{"compound": "a-HfO₂ (6.7 OH/nm²)", "system": "reaction [C4H9S]* + HfI4 → I* + [C4H9S]HfI3 at a full inhibitor layer of butanethiol (bound by BuSH + OH* → C4H9S* + H2O; 3.3 per nm²), less one molecule per cell,, 1.19 nm² cell, gas at 10 Pa", "method": "transition-state theory on ωB97M-V//r2SCAN+rVV10", "remark": "not checked against measurements; from a constrained structure, not a true saddle; in the adsorbed product the ligand only bridges to the surface; one patch of a glass that a learned potential made; with estimated vibrations", "log10 of the net rate per site in s⁻¹, ignoring competing reactions (150 °C)": -1.1, "log10 of the net rate per site in s⁻¹, ignoring competing reactions (250 °C)": 0.8, "log10 of the net rate per site in s⁻¹, ignoring competing reactions (350 °C)": 3.5}
{"compound": "bare TiN(100)", "system": "reaction MoCl5 → MoCl4* + Cl* at a full inhibitor layer of 1-hexyne (bound by BuCCH → C6H9* + ½ H2; 5.6 per nm²), 1.78 nm² cell, gas at 10 Pa", "method": "transition-state theory on r2SCAN+rVV10", "remark": "not checked against measurements; from a constrained structure, not a true saddle; the adsorbed precursor is ionized, so this holds only at about one per cell; the inhibitors move aside, over an unknown barrier; the rate leaves out the wait in a deeper state, so may be far too fast; the top may be a constrained point on the way into the layer; with estimated vibrations", "log10 of the net rate per site in s⁻¹, ignoring competing reactions (250 °C)": 1.7, "log10 of the net rate per site in s⁻¹, ignoring competing reactions (400 °C)": 1.1, "log10 of the net rate per site in s⁻¹, ignoring competing reactions (550 °C)": 0.8}
{"compound": "non-crystalline Si₃N₄ with 4.3 surface NH₂ and 4.3 surface NH per square nanometer", "system": "reaction [CH3O3S]* + MoO2Cl2 → Cl* + [CH3O3S]MoO2Cl at a full inhibitor layer of methanesulfonic acid (bound by MeSO3H + NH2* → CH3SO3* + NH3; 3.4 per nm²), 1.16 nm² cell, gas at 10 Pa", "method": "transition-state theory on ωB97M-V//r2SCAN+rVV10", "remark": "not checked against measurements; from a constrained structure, not a true saddle; its edge-sharing tetrahedra may be unusually reactive; one patch of a glass that a learned potential made; the slab has a lower form; with estimated vibrations", "log10 of the net rate per site in s⁻¹, ignoring competing reactions (250 °C)": -15.5, "log10 of the net rate per site in s⁻¹, ignoring competing reactions (400 °C)": -12.2, "log10 of the net rate per site in s⁻¹, ignoring competing reactions (550 °C)": -10.1}
{"compound": "a-MoO₃ with 4.1 OH/nm² (Mo native oxide model)", "system": "reaction O-H* + HfCl4 → O-HfCl3* + HCl at a full inhibitor layer of 3-hexyne (bound by hexyne + H* → C6H11*; 2.7 per nm²), less one molecule per cell,, 1.46 nm² cell, gas at 10 Pa", "method": "transition-state theory on rev-vdW-DF2//r2SCAN+rVV10", "remark": "not checked against measurements; a surface atom is drawn up, over an unknown barrier; from a constrained structure, not a true saddle; one patch of a glass that a learned potential made; the products lie above the transition state; with estimated vibrations", "log10 of the net rate per site in s⁻¹, ignoring competing reactions (150 °C)": 2.5, "log10 of the net rate per site in s⁻¹, ignoring competing reactions (250 °C)": 2.5, "log10 of the net rate per site in s⁻¹, ignoring competing reactions (350 °C)": 2.5}
{"compound": "a-TiO₂ (4.1 OH/nm²)", "system": "reaction O-H* + Ru(EtCp)2 → O-Ru(EtCp)* + EtCpH (Ru(EtCp)2 = bis(ethylcyclopentadienyl)ruthenium) at a full inhibitor layer of butanethiol (bound by BuSH + OH* → C4H9S* + H2O; 2.7 per nm²), 1.46 nm² cell, gas at 10 Pa", "method": "transition-state theory on optB88-vdW//r2SCAN+rVV10", "remark": "not checked against measurements; an unconfirmed saddle; one patch of a glass that a learned potential made; the separated products may be too high; with estimated vibrations", "log10 of the net rate per site in s⁻¹, ignoring competing reactions (150 °C)": -16.8, "log10 of the net rate per site in s⁻¹, ignoring competing reactions (250 °C)": -13.4, "log10 of the net rate per site in s⁻¹, ignoring competing reactions (350 °C)": -11.4}
{"compound": "bare Ru(0001) surface", "system": "reaction AlEt3 → AlEt2* + Et* (AlEt3 = triethylaluminium) at a full inhibitor layer of aniline (bound by aniline → C6H6N* + ½ H2; 1.9 per nm²), 1.57 nm² cell, gas at 10 Pa", "method": "transition-state theory on optB88-vdW//r2SCAN+rVV10", "remark": "not checked against measurements; from a constrained structure, not a true saddle; with estimated vibrations", "log10 of the net rate per site in s⁻¹, ignoring competing reactions (150 °C)": 2.4, "log10 of the net rate per site in s⁻¹, ignoring competing reactions (250 °C)": 2.6, "log10 of the net rate per site in s⁻¹, ignoring competing reactions (350 °C)": 1.5}
{"compound": "a-Al₂O₃ (7.2 OH/nm²)", "system": "reaction SiMe3(OMe) → SiMe3* + OMe* (SiMe3(OMe) = methoxytrimethylsilane), 1.11 nm² cell, gas at 10 Pa", "method": "transition-state theory on ωB97M-V//r2SCAN+rVV10", "remark": "r2SCAN+rVV10 missed its lab check on sticking probabilities; one patch of a glass that a learned potential made; the product can fall back, so it assumes a further step that takes 1 s; the product is barely a minimum; the slab has a lower form; with estimated vibrations", "log10 of the net rate per site in s⁻¹, ignoring competing reactions (150 °C)": -14.1, "log10 of the net rate per site in s⁻¹, ignoring competing reactions (250 °C)": -14.3, "log10 of the net rate per site in s⁻¹, ignoring competing reactions (350 °C)": -14.4, "log10 of the net rate per site in s⁻¹, ignoring competing reactions (450 °C)": -14.5}
{"compound": "dried amorphous SiO2, with strained, exposed Si and 1.4 free OH per nm²", "system": "reaction PH2(tBu) → PH2* + tBu* (opening one of the surface's Si-O bonds; PH2(tBu) = (tert-butyl)phosphine), 1.45 nm² cell, gas at 10 Pa", "method": "transition-state theory on optB88-vdW//r2SCAN+rVV10", "remark": "r2SCAN+rVV10 missed its lab check on sticking probabilities; one patch of a glass that a learned potential made; the product can fall back, so it assumes a further step that takes 1 s; the slab has a lower form; with estimated vibrations", "log10 of the net rate per site in s⁻¹, ignoring competing reactions (150 °C)": -9.8, "log10 of the net rate per site in s⁻¹, ignoring competing reactions (250 °C)": -6.7, "log10 of the net rate per site in s⁻¹, ignoring competing reactions (350 °C)": -6.3, "log10 of the net rate per site in s⁻¹, ignoring competing reactions (450 °C)": -7.1}
{"compound": "bare W(110) surface", "system": "reaction Hf(NEtMe)4 → C12H31HfN4* + H* (by C-H scission; Hf(NEtMe)4 = tetrakis(ethylmethylamido)hafnium) at a full inhibitor layer of pyridine (bound by pyridine → C5H4N* + ½ H2; 4.7 per nm²), less one molecule per cell,, 1.48 nm² cell, gas at 10 Pa", "method": "transition-state theory on rev-vdW-DF2//r2SCAN+rVV10", "remark": "not checked against measurements; assumes that the H is carried off; the inhibitors move aside, over an unknown barrier; with estimated vibrations", "log10 of the net rate per site in s⁻¹, ignoring competing reactions (150 °C)": -14.6, "log10 of the net rate per site in s⁻¹, ignoring competing reactions (250 °C)": -13.2, "log10 of the net rate per site in s⁻¹, ignoring competing reactions (350 °C)": -12.2}
{"compound": "a-Ta₂O₅ (4.7 OH/nm²)", "system": "reaction O-H* + Ru(EtCp)2 → O-Ru(EtCp)* + EtCpH (Ru(EtCp)2 = bis(ethylcyclopentadienyl)ruthenium) at a full inhibitor layer of (dimethylamino)trimethylsilane (bound by SiMe3(NMe2) + H* → SiC3H9* + C2H7N; 3.9 per nm²), less one molecule per cell,, 1.27 nm² cell, gas at 10 Pa", "method": "transition-state theory on HSE06-D3(BJ)//r2SCAN+rVV10", "remark": "not checked against measurements; crowded by its periodic images; one patch of a glass that a learned potential made; the slab has a lower form; with estimated vibrations", "log10 of the net rate per site in s⁻¹, ignoring competing reactions (150 °C)": -27.5, "log10 of the net rate per site in s⁻¹, ignoring competing reactions (250 °C)": -22.7, "log10 of the net rate per site in s⁻¹, ignoring competing reactions (350 °C)": -19.4}
{"compound": "bare tetragonal W2N(001), of the β-Mo2N type", "system": "reaction aniline → NHPh* + H* (by N-H scission, on the surface's metal atoms), 1.46 nm² cell, gas at 10 Pa", "method": "transition-state theory on optB88-vdW//r2SCAN+rVV10", "remark": "r2SCAN+rVV10 missed its lab check on sticking probabilities; assumes that the H is carried off; its electronic state is in doubt; the slab has a lower form; with estimated vibrations", "log10 of the net rate per site in s⁻¹, ignoring competing reactions (150 °C)": 1.9, "log10 of the net rate per site in s⁻¹, ignoring competing reactions (250 °C)": 3.8, "log10 of the net rate per site in s⁻¹, ignoring competing reactions (350 °C)": 4.3, "log10 of the net rate per site in s⁻¹, ignoring competing reactions (450 °C)": 4.3}
{"compound": "bare Cu(111) surface", "system": "reaction C2H5O* + H2O → EtOH + OH* at a full inhibitor layer of ethanol (bound by EtOH → C2H5O* + ½ H2; 4.7 per nm²), 1.48 nm² cell, gas at 10 Pa", "method": "transition-state theory on optB88-vdW//r2SCAN+rVV10", "remark": "r2SCAN+rVV10 missed its lab check on layers' densities and losses; includes a rearrangement of the surface", "log10 of the net rate per site in s⁻¹, ignoring competing reactions (150 °C)": 0.5, "log10 of the net rate per site in s⁻¹, ignoring competing reactions (250 °C)": 1.5, "log10 of the net rate per site in s⁻¹, ignoring competing reactions (350 °C)": 2.1, "log10 of the net rate per site in s⁻¹, ignoring competing reactions (450 °C)": 2.3}